- PtNi₂Si₄ (R3̄m, rhombohedral), (112̄0) surface, 3.7 Å thin film: DFT (r2SCAN) calculated band-gap energy 0.00 eV